Relaxed structures from a DFT study of P on S's site at the perfect screw dislocation in ZnS (F-43m)

They can include metastable forms and reference structures, such as a clean host or a free molecule. Learned potentials proposed many of the starting structures, and made any amorphous part.

The defect in the dipole's cell (PS287Zn288, charge -1), relaxed in r2SCAN:
576
Lattice="20.1315 -18.6379 1.9058 19.5898 18.6379 -1.9058 0 0 15.2456" pbc="T T T"
Zn 24.976 6.637 -0.653
Zn 13.944 9.671 -0.687
Zn 27.185 9.742 -0.747
S 24.979 8.972 -0.603
S 13.945 11.994 -0.641
S 22.778 5.851 -0.539
Zn 18.359 6.577 -0.53
S 18.362 8.909 -0.539
Zn 20.555 9.706 -0.513
S 20.55 12.037 -0.397
Zn 16.129 12.777 -0.44
Zn 22.741 12.834 -0.432
S 16.101 15.1 -0.19
S 22.699 15.164 -0.204
Zn 18.275 15.904 -0.132
S 1.882 -0.382 0.168
Zn 4.059 0.428 0.217
Zn 25.131 -2.65 0.283
S 34.994 -0.451 0.347
Zn 37.172 0.353 0.254
Zn 11.923 -2.743 0.398
S 8.47 -0.35 0.41
S 4.032 2.752 0.444
S 29.711 -3.455 0.608
Zn 32.719 3.445 0.644
Zn 6.222 3.541 0.617
Zn 30.514 0.344 0.74
S 6.226 5.867 0.665
Zn 29.685 -5.756 0.791
S 32.712 5.788 0.789
S 30.513 2.687 0.853
Zn 8.435 6.618 0.883
Zn 28.294 6.612 1.023
Zn 10.64 9.712 0.956
Zn 9.796 -5.764 1.127
S 10.657 2.68 1.066
S 12.854 5.778 1.123
S 28.29 8.951 1.132
Zn 10.636 0.354 1.158
S 26.082 5.878 1.244
S 15.057 8.886 1.232
S 7.593 -6.557 1.308
Zn 12.867 3.445 1.269
Zn 26.08 3.548 1.295
Zn 15.055 6.558 1.279
Zn 23.866 9.737 1.319
S 9.81 -3.43 1.361
S 17.285 2.682 1.443
S 19.472 5.815 1.382
Zn 21.667 6.612 1.369
S 21.67 8.945 1.385
Zn 17.25 9.676 1.364
Zn 31.767 -2.785 1.526
S 28.336 -0.35 1.49
S 23.887 2.759 1.463
Zn 19.478 3.483 1.489
S 17.247 12.004 1.462
S 23.862 12.071 1.451
Zn 19.433 12.803 1.522
Zn 5.292 -2.664 1.635
S 15.13 -0.46 1.568
S 21.735 -0.379 1.74
Zn 17.316 0.352 1.655
Zn 23.919 0.432 1.691
Zn 21.575 15.937 1.732
S 19.394 15.13 1.751
S 19.655 -3.51 2.06
Zn 15.258 -2.764 2.072
Zn 21.839 -2.7 2.083
S 5.169 -0.358 2.106
S 38.304 -0.415 2.128
Zn 0.764 0.392 2.096
S 26.278 -3.441 2.22
Zn 19.749 -15.154 2.322
S 17.518 -6.637 2.346
Zn 19.71 -5.836 2.286
S 13.085 -3.558 2.31
Zn 28.466 -2.638 2.296
Zn 33.832 0.306 2.302
Zn 7.338 0.451 2.318
S 17.559 -15.952 2.371
S 19.746 -12.822 2.429
Zn 21.941 -12.023 2.44
S 21.944 -9.692 2.423
Zn 17.525 -8.967 2.446
S 24.135 -6.565 2.355
Zn 15.325 -12.085 2.535
Zn 24.144 -8.896 2.488
Zn 26.344 -5.778 2.459
S 31.664 -0.518 2.522
S 33.83 2.655 2.517
S 7.336 2.768 2.535
S 15.328 -9.751 2.58
Zn 13.107 -5.874 2.553
S 28.562 -9.69 2.678
Zn 31.605 6.579 2.722
S 30.775 -6.604 2.752
Zn 29.4 3.478 2.797
S 9.542 5.815 2.82
Zn 10.904 -8.919 2.865
Zn 9.54 3.484 2.926
S 29.399 5.82 2.901
S 11.745 8.905 2.892
S 10.903 -6.582 2.987
Zn 11.749 6.577 3.002
Zn 13.949 9.66 3.128
Zn 27.185 9.742 3.064
Zn 32.968 -5.873 3.168
Zn 6.473 -5.786 3.245
S 11.806 -0.522 3.215
S 13.971 2.648 3.206
S 27.193 2.769 3.182
S 16.164 5.779 3.201
Zn 24.973 6.642 3.162
S 24.978 8.975 3.21
S 13.953 11.983 3.179
Zn 16.168 3.446 3.327
S 22.775 5.854 3.274
Zn 18.359 6.576 3.281
S 18.363 8.908 3.271
Zn 20.556 9.706 3.298
S 32.952 -3.561 3.423
Zn 8.593 -2.62 3.421
Zn 13.984 0.308 3.425
Zn 27.211 0.44 3.39
S 20.587 2.721 3.409
Zn 22.779 3.522 3.365
S 20.552 12.037 3.413
Zn 16.136 12.773 3.375
Zn 22.742 12.834 3.378
S 6.424 -3.448 3.491
Zn 35.115 -2.764 3.645
S 18.438 -0.417 3.592
S 25.028 -0.353 3.608
Zn 20.624 0.392 3.623
S 16.102 15.095 3.626
S 22.701 15.164 3.605
Zn 18.276 15.903 3.681
Zn 18.548 -2.735 3.943
S 16.368 -3.545 3.998
S 22.965 -3.472 4.011
S 1.881 -0.382 3.979
Zn 4.059 0.428 4.029
Zn 25.157 -2.662 4.08
Zn 37.171 0.351 4.065
S 20.865 -15.918 4.215
S 20.822 -6.601 4.204
Zn 16.409 -5.868 4.248
Zn 23.02 -5.801 4.24
Zn 11.922 -2.744 4.21
S 34.991 -0.457 4.157
S 8.47 -0.35 4.22
Zn 16.435 -15.194 4.298
Zn 23.053 -15.117 4.26
S 23.052 -12.787 4.348
Zn 18.632 -12.063 4.341
S 18.636 -9.73 4.35
Zn 20.832 -8.931 4.321
S 4.032 2.751 4.256
S 16.436 -12.856 4.423
S 25.253 -9.666 4.412
S 14.218 -6.652 4.447
S 27.455 -6.555 4.405
S 29.671 -3.436 4.376
Zn 6.221 3.541 4.429
Zn 25.25 -11.995 4.462
Zn 14.218 -8.98 4.499
Zn 32.72 3.441 4.454
S 6.226 5.867 4.476
Zn 27.462 -8.887 4.556
Zn 29.666 -5.762 4.599
Zn 30.503 0.34 4.553
S 32.711 5.784 4.6
S 12.01 -9.72 4.741
S 30.513 2.68 4.659
Zn 8.435 6.618 4.696
Zn 28.292 6.611 4.835
Zn 10.638 9.719 4.765
Zn 9.795 -5.763 4.939
S 10.656 2.678 4.877
S 12.855 5.774 4.933
S 28.288 8.95 4.943
Zn 10.636 0.353 4.969
S 15.06 8.88 5.045
S 7.592 -6.557 5.119
Zn 12.867 3.441 5.08
Zn 26.082 3.535 5.096
S 26.082 5.868 5.051
Zn 15.056 6.552 5.091
Zn 23.864 9.739 5.131
S 9.809 -3.43 5.173
S 19.47 5.816 5.195
Zn 21.665 6.614 5.182
S 21.668 8.947 5.198
Zn 17.253 9.673 5.176
Zn 31.772 -2.751 5.338
S 28.331 -0.355 5.298
S 17.283 2.682 5.255
S 23.887 2.753 5.271
Zn 19.476 3.484 5.302
S 17.252 12 5.274
S 23.861 12.072 5.263
Zn 19.437 12.802 5.333
Zn 5.294 -2.664 5.446
S 15.128 -0.46 5.38
S 21.737 -0.381 5.547
Zn 17.314 0.353 5.467
Zn 23.924 0.424 5.498
Zn 21.581 15.937 5.541
S 19.403 15.129 5.558
S 19.662 -3.509 5.868
Zn 15.255 -2.764 5.884
Zn 21.85 -2.701 5.889
S 5.169 -0.358 5.917
S 38.303 -0.417 5.939
Zn 0.762 0.39 5.908
S 26.28 -3.445 6.028
Zn 19.747 -15.156 6.134
Zn 19.711 -5.836 6.097
S 13.083 -3.559 6.121
Zn 28.464 -2.632 6.136
Zn 33.833 0.303 6.114
Zn 7.338 0.45 6.129
S 17.557 -15.955 6.182
S 19.745 -12.824 6.24
S 21.943 -9.693 6.234
S 17.518 -6.637 6.157
S 24.134 -6.566 6.167
Zn 15.324 -12.087 6.346
Zn 21.94 -12.025 6.252
Zn 17.525 -8.968 6.258
Zn 24.143 -8.896 6.302
Zn 26.343 -5.779 6.283
S 31.661 -0.518 6.327
S 33.829 2.652 6.328
S 7.335 2.766 6.346
S 15.327 -9.753 6.391
Zn 13.106 -5.874 6.364
S 28.563 -9.69 6.491
S 30.768 -6.592 6.549
Zn 31.604 6.577 6.533
Zn 29.398 3.475 6.607
S 9.542 5.812 6.631
Zn 10.902 -8.921 6.676
Zn 9.54 3.482 6.737
S 29.399 5.818 6.71
S 11.746 8.901 6.694
S 10.903 -6.583 6.799
Zn 11.749 6.575 6.811
Zn 13.947 9.659 6.936
Zn 27.184 9.742 6.876
Zn 32.967 -5.869 6.98
S 11.806 -0.522 7.027
S 13.971 2.648 7.019
S 27.192 2.767 6.988
S 16.164 5.779 7.015
Zn 24.973 6.639 6.968
S 24.978 8.973 7.019
S 13.955 11.979 6.983
Zn 6.473 -5.786 7.057
Zn 16.167 3.446 7.141
S 22.775 5.852 7.084
Zn 18.359 6.576 7.095
S 18.362 8.908 7.086
Zn 20.555 9.706 7.112
S 32.942 -3.56 7.231
Zn 8.592 -2.62 7.233
Zn 13.984 0.309 7.237
Zn 27.21 0.44 7.208
S 20.587 2.72 7.219
Zn 22.78 3.519 7.172
S 20.551 12.037 7.228
Zn 16.135 12.774 7.184
Zn 22.742 12.835 7.191
S 6.424 -3.448 7.303
S 18.437 -0.417 7.402
S 25.026 -0.358 7.415
Zn 20.624 0.391 7.43
S 16.122 15.095 7.425
S 22.701 15.164 7.418
Zn 35.107 -2.769 7.46
Zn 18.289 15.905 7.486
Zn 18.547 -2.736 7.749
S 16.367 -3.545 7.807
S 22.968 -3.472 7.819
S 1.881 -0.383 7.79
Zn 4.059 0.427 7.84
Zn 25.169 -2.67 7.9
Zn 37.17 0.348 7.877
S 20.863 -15.919 8.026
S 20.821 -6.602 8.015
Zn 11.922 -2.744 8.021
S 34.99 -0.459 7.968
S 8.47 -0.35 8.032
Zn 16.433 -15.196 8.111
Zn 23.052 -15.118 8.071
Zn 20.831 -8.932 8.133
Zn 16.409 -5.869 8.058
Zn 23.019 -5.8 8.053
S 29.657 -3.429 8.136
S 4.031 2.75 8.067
S 16.434 -12.858 8.235
S 23.051 -12.789 8.16
Zn 18.63 -12.065 8.153
S 18.635 -9.731 8.161
S 25.253 -9.668 8.223
S 27.456 -6.556 8.219
Zn 6.221 3.539 8.24
Zn 25.249 -11.996 8.274
Zn 14.217 -8.981 8.31
S 14.218 -6.653 8.258
Zn 32.721 3.441 8.267
S 6.224 5.863 8.287
Zn 27.462 -8.886 8.372
Zn 29.667 -5.754 8.414
Zn 30.475 0.347 8.39
S 32.711 5.784 8.411
S 30.513 2.685 8.47
Zn 8.434 6.614 8.507
S 12.009 -9.721 8.551
Zn 28.293 6.611 8.645
Zn 10.637 9.717 8.568
S 10.656 2.679 8.689
S 12.853 5.777 8.746
Zn 9.795 -5.764 8.75
Zn 10.636 0.354 8.781
S 28.289 8.951 8.754
S 7.592 -6.557 8.931
Zn 12.866 3.445 8.893
Zn 26.08 3.541 8.9
S 26.081 5.873 8.859
Zn 15.054 6.556 8.904
S 15.056 8.884 8.858
Zn 23.866 9.737 8.943
S 9.809 -3.431 8.984
S 19.471 5.814 9.007
Zn 21.667 6.611 8.994
S 21.669 8.945 9.01
Zn 17.249 9.675 8.988
S 28.322 -0.371 9.098
S 17.285 2.681 9.068
S 23.887 2.753 9.079
Zn 19.478 3.482 9.114
S 17.248 12.003 9.087
S 23.862 12.071 9.075
Zn 19.433 12.803 9.146
Zn 31.755 -2.759 9.169
S 15.129 -0.46 9.192
Zn 5.294 -2.664 9.258
Zn 17.316 0.351 9.279
Zn 23.921 0.423 9.301
S 21.734 -0.382 9.356
S 19.4 15.13 9.373
Zn 21.579 15.937 9.355
S 19.654 -3.511 9.676
Zn 15.257 -2.764 9.695
Zn 21.84 -2.704 9.689
S 5.169 -0.358 9.728
Zn 0.762 0.391 9.72
S 26.303 -3.438 9.828
S 38.304 -0.416 9.751
Zn 19.746 -15.157 9.945
Zn 19.709 -5.838 9.907
S 13.085 -3.558 9.933
Zn 33.836 0.307 9.926
Zn 7.339 0.45 9.941
S 17.556 -15.956 9.994
S 21.942 -9.694 10.045
S 17.517 -6.638 9.968
S 24.134 -6.567 9.977
Zn 28.557 -2.671 10.027
S 19.744 -12.825 10.051
Zn 21.939 -12.025 10.063
Zn 17.524 -8.968 10.069
Zn 24.143 -8.896 10.113
Zn 26.344 -5.767 10.098
S 31.667 -0.51 10.138
S 33.831 2.656 10.141
Zn 15.324 -12.087 10.157
S 15.327 -9.753 10.202
Zn 13.107 -5.874 10.175
S 7.336 2.766 10.158
S 28.562 -9.697 10.301
S 30.769 -6.61 10.349
Zn 31.605 6.58 10.344
Zn 29.399 3.479 10.421
S 9.542 5.813 10.443
Zn 10.903 -8.92 10.487
Zn 9.54 3.483 10.549
S 29.4 5.822 10.522
S 11.741 8.908 10.51
S 10.903 -6.583 10.61
Zn 11.747 6.582 10.623
Zn 13.941 9.669 10.749
Zn 27.185 9.741 10.687
Zn 32.957 -5.862 10.777
S 11.807 -0.521 10.838
S 13.971 2.649 10.83
S 27.188 2.783 10.792
S 16.163 5.78 10.826
Zn 24.976 6.637 10.781
S 24.979 8.972 10.831
S 13.945 11.988 10.796
Zn 6.472 -5.786 10.869
S 22.778 5.85 10.896
Zn 18.359 6.577 10.905
S 18.362 8.908 10.896
Zn 20.555 9.706 10.923
S 32.986 -3.564 11.015
Zn 8.592 -2.62 11.045
Zn 13.984 0.309 11.048
Zn 27.201 0.457 10.985
S 20.591 2.718 11.031
Zn 16.168 3.447 10.951
Zn 22.785 3.516 10.984
S 20.55 12.037 11.039
Zn 16.126 12.777 10.995
Zn 22.741 12.834 11.003
S 6.424 -3.448 11.116
S 18.44 -0.418 11.215
S 25.021 -0.356 11.22
Zn 20.629 0.389 11.243
S 16.11 15.099 11.244
S 22.7 15.164 11.231
Zn 35.126 -2.765 11.257
Zn 18.28 15.904 11.302
S 16.369 -3.545 11.62
S 22.946 -3.478 11.622
Zn 18.55 -2.736 11.563
S 1.882 -0.382 11.602
Zn 25.137 -2.675 11.661
Zn 4.059 0.427 11.652
Zn 37.167 0.351 11.69
S 20.863 -15.92 11.837
S 20.818 -6.604 11.826
Zn 11.922 -2.744 11.833
S 34.989 -0.454 11.783
S 8.47 -0.35 11.844
Zn 16.434 -15.194 11.923
Zn 23.051 -15.12 11.882
Zn 20.83 -8.934 11.944
Zn 16.41 -5.868 11.87
Zn 23.018 -5.806 11.86
S 4.032 2.751 11.878
S 16.435 -12.856 12.046
S 23.048 -12.791 11.971
Zn 18.631 -12.065 11.964
S 18.634 -9.731 11.972
S 25.247 -9.676 12.034
S 27.45 -6.575 12.022
P 29.695 -3.408 11.964
Zn 25.246 -12.001 12.085
Zn 14.218 -8.98 12.121
S 14.218 -6.651 12.069
Zn 32.718 3.444 12.078
Zn 6.222 3.54 12.052
S 6.225 5.865 12.099
Zn 27.455 -8.891 12.178
Zn 29.659 -5.687 12.202
Zn 30.494 0.33 12.197
S 32.712 5.788 12.222
S 30.515 2.683 12.28
Zn 8.435 6.618 12.319
S 12.01 -9.719 12.362
Zn 10.638 9.727 12.387
S 10.656 2.679 12.5
Zn 28.294 6.611 12.457
Zn 9.795 -5.764 12.562
Zn 10.637 0.354 12.592
S 12.853 5.779 12.557
S 28.29 8.951 12.566
S 7.593 -6.557 12.742
Zn 12.867 3.446 12.703
Zn 26.086 3.535 12.719
S 26.084 5.87 12.673
Zn 15.054 6.559 12.715
S 15.055 8.887 12.668
S 9.809 -3.431 12.796
S 19.472 5.814 12.817
Zn 21.668 6.611 12.804
S 21.669 8.945 12.82
Zn 17.248 9.677 12.799
Zn 23.866 9.736 12.753
S 28.292 -0.257 12.92
S 17.285 2.682 12.878
S 23.891 2.752 12.893
Zn 19.479 3.482 12.924
S 17.246 12.005 12.897
S 23.862 12.071 12.886
Zn 31.692 -2.761 12.952
S 15.13 -0.459 13.003
Zn 19.432 12.803 12.957
Zn 5.293 -2.664 13.07
Zn 17.317 0.352 13.09
Zn 23.929 0.422 13.113
S 21.74 -0.382 13.171
S 19.397 15.13 13.187
Zn 21.576 15.937 13.167
S 19.659 -3.51 13.49
Zn 15.258 -2.764 13.507
Zn 21.848 -2.703 13.507
Zn 28.315 -2.581 13.502
S 5.169 -0.358 13.54
Zn 0.764 0.392 13.53
S 38.305 -0.414 13.562
Zn 19.71 -5.837 13.719
S 13.085 -3.558 13.744
S 26.19 -3.447 13.653
Zn 33.833 0.321 13.744
S 17.558 -15.953 13.806
Zn 19.748 -15.156 13.756
S 17.518 -6.637 13.78
S 24.131 -6.569 13.79
Zn 7.339 0.451 13.752
S 19.745 -12.823 13.863
Zn 21.94 -12.025 13.874
S 21.941 -9.695 13.857
Zn 17.525 -8.967 13.88
Zn 24.141 -8.897 13.922
Zn 26.349 -5.781 13.886
Zn 15.325 -12.085 13.968
S 15.327 -9.751 14.013
Zn 13.107 -5.873 13.987
S 31.667 -0.476 13.98
S 33.836 2.669 13.952
S 7.336 2.767 13.969
S 28.563 -9.693 14.113
S 30.766 -6.601 14.171
Zn 29.404 3.476 14.23
Zn 31.606 6.581 14.155
Zn 10.903 -8.92 14.299
S 9.542 5.815 14.255
S 29.401 5.821 14.334
S 11.744 8.907 14.325
S 10.904 -6.583 14.421
Zn 9.54 3.484 14.36
Zn 11.749 6.58 14.436
Zn 32.948 -5.852 14.589
S 11.807 -0.521 14.65
S 13.971 2.65 14.641
S 27.189 2.793 14.626
S 16.164 5.78 14.636
Zn 6.473 -5.786 14.68
S 32.951 -3.539 14.827
S 20.591 2.719 14.842
Zn 16.168 3.448 14.762
Zn 22.785 3.518 14.795
S 6.424 -3.448 14.927
Zn 8.592 -2.62 14.856
Zn 13.985 0.31 14.859
Zn 27.197 0.469 14.852
S 18.441 -0.417 15.026
S 25.022 -0.344 15.049
Zn 35.107 -2.759 15.071
Zn 20.629 0.39 15.054
S 16.369 -3.544 15.431
Zn 18.55 -2.736 15.374
S 22.947 -3.472 15.453
S 20.865 -15.918 15.649
S 20.82 -6.601 15.639
Zn 16.439 -15.187 15.733
Zn 23.053 -15.116 15.693
Zn 16.41 -5.868 15.682
Zn 23.018 -5.801 15.671
S 23.052 -12.787 15.782
Zn 18.633 -12.061 15.776
S 18.635 -9.729 15.784
S 25.254 -9.666 15.845
Zn 20.832 -8.931 15.755
S 27.463 -6.55 15.836
S 16.438 -12.851 15.858
Zn 25.25 -11.994 15.895
Zn 14.219 -8.98 15.933
S 14.218 -6.651 15.881
Zn 27.463 -8.88 15.986
S 12.01 -9.718 16.174
